ordered Zr0.5Ti0.5S3 [Pm] by r²SCAN+rVV10 → static dielectric constant 11.9
NaLiZnO2 [P3m1] by r2SCAN → static dielectric constant 9.0
BaS2 [C2/c] by r2SCAN → static dielectric constant 9.4
NbReO6 [R3] by r2SCAN → static dielectric constant 65.9
CaPb3F8 [Pm-3m] by r2SCAN → static dielectric constant 20.6
ordered K0.5Li0.5F [Pbca] by r²SCAN+rVV10 → static dielectric constant 6.6
alpha-LiFeO2-type LiInO2 by PBE → static dielectric constant 26.4
Na3BN2 [Immm] by r2SCAN → static dielectric constant 9.4